Simulation summary

At the r²SCAN level, MgCoGe₂ (space group Cmcm) shows a R at λ = 450 nm of 52 %, a R at λ = 550 nm of 51 %, a R at λ = 633 nm of 53 % and a R at λ = 650 nm of 54 %.
According to r²SCAN, Mo₆AlGe (space group Pm3̄) has a R at λ = 450 nm of 57 %, a R at λ = 550 nm of 59 %, a R at λ = 633 nm of 59 % and a R at λ = 650 nm of 59 %.
According to r²SCAN, Y₂RuRh (space group P4/mmm) has a R at λ = 450 nm of 37 %, a R at λ = 550 nm of 44 %, a R at λ = 633 nm of 47 % and a R at λ = 650 nm of 49 %.
According to r²SCAN, LaCo2Al9 (space group P6/mmm) has a R at λ = 450 nm of 51 %, a R at λ = 550 nm of 60 %, a R at λ = 633 nm of 62 % and a R at λ = 650 nm of 62 %.
At the r²SCAN level, Ca₂Cu₄GeSb₃ (space group P4̄m2) shows a R at λ = 450 nm of 44 %, a R at λ = 550 nm of 39 %, a R at λ = 633 nm of 40 % and a R at λ = 650 nm of 42 %.
According to r²SCAN, CoRhCuGe (space group F4̄3m) has a R at λ = 450 nm of 46 %, a R at λ = 550 nm of 56 %, a R at λ = 633 nm of 55 % and a R at λ = 650 nm of 56 %.
At the r²SCAN level, Ti₄Pd₃Zn₂ (space group P3̄m1) shows a R at λ = 450 nm of 49 %, a R at λ = 550 nm of 50 %, a R at λ = 633 nm of 56 % and a R at λ = 650 nm of 57 %.
According to r²SCAN, Y₂Rh₃Al (space group R3̄m) has a R at λ = 450 nm of 59 %, a R at λ = 550 nm of 57 %, a R at λ = 633 nm of 56 % and a R at λ = 650 nm of 56 %.